formula; space group; theory; result
Mn2Fe4GeSi; P-4m2; r2SCAN; "Ge 4p electron count per atom (filled states) 3.3; mean energy of the filled germanium 4p states measured from the Fermi level -4.56 eV; Si 3p electron count per atom (filled states) 3.2; mean energy of the filled silicon 3p states measured from the Fermi level -4.65 eV"
triclinic C2H6KO10P2V2; No. 2; r²SCAN+U+rVV10; "C 2p electron count per atom (filled states) 3.4; DOS-weighted average of E − E_VBM over occupied C 2p states -5.27 eV; P 3p electron count per atom (filled states) 1.2; DOS-weighted average of E − E_VBM over occupied P 3p states -6.37 eV; O 2p electron count per atom (filled states) 4.9; DOS-weighted average of E − E_VBM over occupied O 2p states -3.95 eV"
trigonal NaGa3O2F6; No. 164; r2SCAN; "F 2p electron count per atom (filled states) 5.6; DOS-weighted average of E − E_VBM over occupied F 2p states -2.91 eV"
monoclinic NaBa4B10O18BrF2; No. 14; r2SCAN; "Br 4p electron count per atom (filled states) 5.7; DOS-weighted average of E − E_VBM over occupied Br 4p states -0.50 eV; F 2p electron count per atom (filled states) 5.8; DOS-weighted average of E − E_VBM over occupied F 2p states -2.49 eV"
monoclinic Hf3CoBi; No. 11; r2SCAN; "Hf 5d electron count per atom (filled states) 3.1; mean energy of the filled hafnium 5d states measured from the Fermi level -2.02 eV; Co 3d electron count per atom (filled states) 7.9; mean energy of the filled cobalt 3d states measured from the Fermi level -2.14 eV; Bi 6s electron count per atom (filled states) 1.6; mean energy of the filled bismuth 6s states measured from the Fermi level -11.79 eV"
La3Mg3IrPt2; P-62m; r2SCAN; "Pt 5d electron count per atom (filled states) 9.0; mean energy of the filled platinum 5d states measured from the Fermi level -3.47 eV"
monoclinic C14H13NO; No. 7; r²SCAN+rVV10; "C 2p electron count per atom (filled states) 2.8; DOS-weighted average of E − E_VBM over occupied C 2p states -5.29 eV; H 1s electron count per atom (filled states) 0.6; DOS-weighted average of E − E_VBM over occupied H 1s states -6.66 eV; O 2p electron count per atom (filled states) 4.7; DOS-weighted average of E − E_VBM over occupied O 2p states -5.83 eV"
BiN3S4Cl4; P-1; r²SCAN+rVV10; "S 3p electron count per atom (filled states) 3.1; DOS-weighted average of E − E_VBM over occupied S 3p states -4.12 eV; Cl 3p electron count per atom (filled states) 5.5; DOS-weighted average of E − E_VBM over occupied Cl 3p states -1.39 eV"
NiZn2; P4/mmm; r2SCAN; "Ni 3d electron count per atom (filled states) 9.1; mean energy of the filled nickel 3d states measured from the Fermi level -2.03 eV; Zn 3d electron count per atom (filled states) 10; mean energy of the filled zinc 3d states measured from the Fermi level -7.28 eV"
MnAu6Al2; C2/m; r2SCAN; "Mn 3d electron count per atom (filled states) 5.5; mean energy of the filled manganese 3d states measured from the Fermi level -3.42 eV; Au 5d electron count per atom (filled states) 9.7; mean energy of the filled gold 5d states measured from the Fermi level -5.14 eV; Al 3p electron count per atom (filled states) 2.5; mean energy of the filled aluminum 3p states measured from the Fermi level -4.57 eV"
C17H16O3S; P-1; r²SCAN+rVV10; "C 2p electron count per atom (filled states) 2.9; DOS-weighted average of E − E_VBM over occupied C 2p states -4.95 eV; H 1s electron count per atom (filled states) 0.7; DOS-weighted average of E − E_VBM over occupied H 1s states -5.56 eV; O 2p electron count per atom (filled states) 4.6; DOS-weighted average of E − E_VBM over occupied O 2p states -4.32 eV"
tetragonal Ti3Al5; No. 139; r2SCAN; "Ti 3d electron count per atom (filled states) 3.1; mean energy of the filled titanium 3d states measured from the Fermi level -1.58 eV; Al 3p electron count per atom (filled states) 2.3; mean energy of the filled aluminum 3p states measured from the Fermi level -3.58 eV"
monoclinic MgPdSn2; No. 11; r2SCAN; "Pd 4d electron count per atom (filled states) 9.4; mean energy of the filled palladium 4d states measured from the Fermi level -3.82 eV; Sn 5s electron count per atom (filled states) 1.5; mean energy of the filled tin 5s states measured from the Fermi level -7.47 eV; Sn 5p electron count per atom (filled states) 2.9; mean energy of the filled tin 5p states measured from the Fermi level -3.59 eV"
tetragonal Sr2Cu4SnAs3; No. 115; r2SCAN; "Cu 3d electron count per atom (filled states) 9.8; mean energy of the filled copper 3d states measured from the Fermi level -3.04 eV; Sn 5s electron count per atom (filled states) 1.6; mean energy of the filled tin 5s states measured from the Fermi level -7.17 eV; Sn 5p electron count per atom (filled states) 3.0; mean energy of the filled tin 5p states measured from the Fermi level -3.17 eV"
orthorhombic CaMg14Cu; No. 38; r2SCAN; "Cu 3d electron count per atom (filled states) 9.9; mean energy of the filled copper 3d states measured from the Fermi level -2.82 eV"
monoclinic LuCrOS2; No. 12; r2SCAN; "Lu 5d electron count per atom (filled states) 1.3; DOS-weighted average of E − E_VBM over occupied Lu 5d states -4.15 eV; Lu 4f electron count per atom (filled states) 14; DOS-weighted average of E − E_VBM over occupied Lu 4f states -4.49 eV; Cr 3d electron count per atom (filled states) 4.5; DOS-weighted average of E − E_VBM over occupied Cr 3d states -2.58 eV"